Simulation summary

CH₃OH* dissociation to CH₃O* + H* on PF₃/Ru(0001) with 2.9 PF₃ species/nm², periodic surface cell of 1.02 square nanometres by rev-vdW-DF2 (remark: this method missed its lab check on clean surfaces' barriers; any barrier to entering the layer is left out) → apparent activation barrier, referenced to the gas-phase reactant -0.01 eV
reaction Ir(cod)(Cp)* → Ir(cyclo[CCHCHCHCH])(cod)* + H* on Ir(111) precovered with 1.2 (Cp) per nm², 1.61 nm² cell, cod: 1,5-cyclooctadiene by RPBE//rev-vdW-DF2 (remark: any barrier to entering the layer is left out) → apparent activation barrier, referenced to the gas-phase reactant 1.12 eV
the reaction Rh(EtCp)(cod)* → Rh(cyclo[CH2CH2CHCHCH2CHCHCH])(EtCp)* + H* on Rh(111) precovered with 7.6 O per nm², 1.57 nm² cell, cod: 1,5-cyclooctadiene by r²SCAN+rVV10//rev-vdW-DF2 (remark: the same calculation in rev-vdW-DF2 missed its lab check on clean surfaces' barriers; the layer has a lower arrangement that the search missed; the layer rearranges into a higher form than its reference, and a lower one may exist; the search may have missed a lower arrangement of the layer; any barrier to entering the layer is left out; the slab's lower magnetic state isn't used) → apparent activation barrier, referenced to the gas-phase reactant -0.80 eV
elementary step (CH₃)₂NNH₂* → CH₃N(CH₂)NH₂* + H* on Cl-covered Mo(110) with 8.0 preadsorbed Cl atoms per nm², periodic surface cell of 1.12 square nanometres by optB88-vdW//rev-vdW-DF2 (remark: the same calculation in rev-vdW-DF2 missed its lab check on clean surfaces' barriers; the barrier may be too high, as the path starts above the reactants' lowest state) → apparent activation barrier, referenced to the gas-phase reactant 0.56 eV, change in transition-state energy from the clean surface, with both energies relative to the gas 1.78 eV
reaction Ti(CH3)2Cp2* → Ti(cyclo[CCHCHCHCH])(CH3)2(Cp)* + H* on Si-terminated C54-TiSi2(111) precovered with 13.2 H per nm², periodic surface cell of 1.82 square nanometres by optB88-vdW//rev-vdW-DF2 (remark: the same calculation in rev-vdW-DF2 missed its lab check on clean surfaces' barriers; the layer has a lower arrangement that the search missed; the surface itself rearranges; counts from the reactant's rearranged layer; the top may be too high, as its layer is in a higher form than the reactant's; the search may have missed a lower arrangement of the layer; may include a further rebuilding of the surface) → apparent activation barrier, referenced to the gas-phase reactant 0.91 eV, change in transition-state energy from the clean surface, with both energies relative to the gas 0.58 eV
the reaction AlH(CH3)2* → AlH(CH3)* + CH3* on Al-terminated γ-TiAl(110) precovered with 8.8 Cl per nm², 1.37 nm² cell by r²SCAN+rVV10//rev-vdW-DF2 (remark: the same calculation in rev-vdW-DF2 missed its lab check on clean surfaces' barriers; the layer has a lower arrangement that the search missed; the surface itself rearranges; counts from the reactant's rearranged layer; the top may be too high, as its layer is in a higher form than the reactant's; the search may have missed a lower arrangement of the layer; may include a further rebuilding of the surface; the layer is metastable; the slab's lower magnetic state isn't used) → apparent activation barrier, referenced to the gas-phase reactant -1.24 eV
reaction ScCp3* → ScCp2* + (Cp)* on Al/Sc-terminated Al3Sc(111) precovered with 3.4 C2H5 per nm², periodic surface cell of 2.03 square nanometres by r²SCAN+rVV10//rev-vdW-DF2 (remark: the same calculation in rev-vdW-DF2 missed its lab check on clean surfaces' barriers; the layer rearranges into a higher form than its reference, and a lower one may exist; any barrier to entering the layer is left out; only an estimate, as no saddle converged) → apparent activation barrier, referenced to the gas-phase reactant -0.76 eV
reaction CO* → C* + O* on Al/Co-terminated CoAl(110) precovered with 6.6 O per nm², periodic surface cell of 0.91 square nanometres by r²SCAN+rVV10//rev-vdW-DF2 (remark: the same calculation in rev-vdW-DF2 missed its lab check on clean surfaces' barriers; the energy of spin polarization is rev-vdW-DF2's; any barrier to entering the layer is left out; the slab's lower magnetic state isn't used) → apparent activation barrier, referenced to the gas-phase reactant -0.94 eV